SrO-terminated, hydroxylated and reconstructed tetragonal SrTiO₃(001) surface with two-Sr-bridging OH and lattice OH, after uptake of 5.0 HF per nm², 1.21 nm² cell / r2SCAN+rVV10 (remark: a rebuilt layer, which a real surface needn't reach; from a provisional projection) / average Ti-O back-bond ICOHP before surface modification (bonds that stay intact, surface Ti that receives 1 added F): -4.83 eV / ICOHP_avg,after of retained Ti–O back bonds for surface Ti coordinated by 1 added F: -4.94 eV
ZrSiO4 [I41/amd], La on Zr's site next to a vacancy of O, charge -2, spin 1/2, about Cs symmetry, nucleus: O with 1 Si at 1.62 Å, 1 Zr at 2.10 Å and 1 La at 2.47 Å, 5.19 Å from the atom with the most spin, mean of 2 alike / r2SCAN on HSE06 geometries (remark: in a test radical the isotropic part was over 25% off the all-electron value) / ¹⁷O A_iso: -7.03 MHz / ¹⁷O anisotropic HFCC A_aniso (A∥ = A_iso + 2A_aniso): -1.29 MHz
adsorbate-free Ni (111) facet, surface Ni atom (bonded to 9 Ni, and to Cl of the adsorbate; level with the adsorbate-free surface's top heavy atom; one of 3 alike) beside the adsorbed product of the step MoO2Cl2 → MoO2Cl* + Cl*, coverage 1.20 per nm² / r2SCAN ΔSCF on r2SCAN+rVV10 geometries (remark: its lab check passed, but had no case like this; the product may have lower forms; about the mean of a spin-split line) / ΔE_B(Ni 2p3/2) relative to the substrate line: -0.23 eV / initial-state component of the Ni 2p3/2 binding energy shift with respect to the substrate line: -0.28 eV / Ni 2p3/2 final-state shift vs. the substrate line: 0.05 eV
HfZrO₄ (hafnium zirconium oxide) [No. 7], W–Y defect pair (WHf–YHf), polar orthorhombic phase, Hf and Zr in alternate (001) planes, charge 0, spin 1/2, about C1 symmetry, nucleus: Y with 7 O at 2.15 to 2.36 Å, part of the defect, 3.8 Å from the atom with the most spin / DD-PBE0 on HSE06 geometries (remark: hardly checked against measurements for such a metal; the isotropic part lacks core polarization) / isotropic HFCC of ⁸⁹Y: -0.03 MHz / Y-89 axial HFCC b (A∥ = a_iso + 2b): -0.06 MHz
Ru-Ti compound RuTi [No. 221], In solute, rich limits set by the pure elements or spontaneous vacancies, ignoring other compounds / r²SCAN (remark: this method missed its lab check; this route is in doubt) / activation energy for Ru-vacancy-mediated diffusion at equilibrium under Ru-rich conditions, referenced to the most stable site: 9.74 eV / activation energy for Ti-vacancy-mediated diffusion at equilibrium under Ru-rich conditions, referenced to the most stable site: 4.83 eV / activation energy for Ru-vacancy-mediated diffusion at equilibrium under Ti-rich conditions, referenced to the most stable site: 5.32 eV / activation energy for Ti-vacancy-mediated diffusion at equilibrium under Ti-rich conditions, referenced to the most stable site: 7.20 eV
NH₂ on unpassivated GaSb(110), coverage 0.63 per nm², intact / r2SCAN+rVV10 / E_def(surface): 0.92 eV / distortion energy of the adsorbate, E_dist,ads: 0.04 eV / interaction term of the adsorption energy, with adsorbate and surface in their deformed geometries: -3.03 eV / E_c^nl contribution to E_ads: -0.10 eV / change in vibrational zero-point energy (ZPE) due to adsorption: 0.16 eV / highest harmonic wavenumber of the adsorbate: 3603 cm-1
α-cristobalite SiO2(101) with 4.9 single silanols per nm², band of the Si-O stretch of OH bonded to Si (mixed with the bend of OH bonded to Si; motion of the slab's own bonds; 6 modes per cell) at the reacting site before the step O-SiMe3* + Si2Cl6 → O-Si(SiCl3)Cl2* + SiMe3Cl (earlier: SiMe3(NMe2) binds at O-H and loses NMe2 as HNMe2; SiCl3 = trichlorosilyl), 1.6 nm² cell / r2SCAN+rVV10 (remark: such values missed their lab check in r2SCAN+rVV10) / intensity-weighted band centre (harmonic): 917 cm-1 / harmonic frequency with H replaced by D: 905 cm-1
amorphous indium zinc oxide with an atomic In:Zn ratio of 5:1, O atom (neighbours In at 2.18 Å (which has 6 O), In at 2.25 Å (6 O), In at 2.25 Å (7 O), In at 2.28 Å (6 O)), defect-free, quenched sample 6, 1 eV broadening, energy scale calibrated to ZnO's measured peak / r2SCAN with a full core hole (remark: not checked against measurements; a learned potential made the glass) / maximum cross-section σ_max of the 1st of 3 O K-edge absorption peaks: 1.38 Mb / O K-edge XAS peak cross-section (peak 2 of 3): 0.63 Mb / maximum cross-section of the 3rd of 3 peaks in the O K-edge absorption spectrum: 0.51 Mb
2H-WS2 [P63/mmc], N on S's site next to Nb on W's site, 2H polytype, at the measured lattice, charge 0, Cs symmetry, local vibrational mode: the 3rd highest of 5 / r²SCAN / harmonic vibrational frequency: 591 cm-1 / harmonic wavenumber after ¹⁴N → ¹⁵N isotopic substitution at the defect N atom: 572 cm-1
conversion of adsorbed CH₃C(O)₂CHC(CH)O and adsorbed oxygen into adsorbed CH₃C(O)₂CHC(C)O and adsorbed OH on Ir(100) / harmonic transition-state theory on RPBE//rev-vdW-DF2 / lg(k_f/s⁻¹) at 200 °C, site-normalised, unit coverages: 2.4 / lg(k_f/s⁻¹) at 300 °C, site-normalised, unit coverages: 4.3 / lg(k_f/s⁻¹) at 400 °C, site-normalised, unit coverages: 5.6 / log10 of the reverse rate constant in s⁻¹ at 300 °C, per site at unit coverages: 1.3
reaction Ni(dmap)2* → Ni(CH3N(CH3)CH2C(CH3)O)(dmap)* + H* on Al/Ni-terminated NiAl(110) precovered with 7.3 CH3 per nm², 1.64 nm² cell, dmap: 1-dimethylamino-2-propoxide / optB88-vdW//rev-vdW-DF2 (remark: the same calculation in rev-vdW-DF2 missed its lab check on clean surfaces' barriers) / activation energy from the adsorbed reactant: 1.58 eV / transition-state energy relative to the gas-phase reactant: 0.50 eV
reaction Me-amd* → CH3NC(CH3)NCH2* + H* on Ru(10-15) precovered with 3.0 O per nm², 1.35 nm² cell, Me-amd: N,N'-dimethylacetamidinate / harmonic transition-state theory on optB88-vdW//rev-vdW-DF2 (remark: the same calculation in rev-vdW-DF2 missed its lab check on clean surfaces' barriers) / log₁₀ of the forward rate constant k_f (s⁻¹) at 200 °C: 7.3 / log₁₀ of the forward rate constant k_f (s⁻¹) at 300 °C: 8.3 / log₁₀ of the forward rate constant k_f (s⁻¹) at 400 °C: 9.1 / log10 of the reverse rate constant in s⁻¹ at 300 °C, per site at unit coverages: 9.0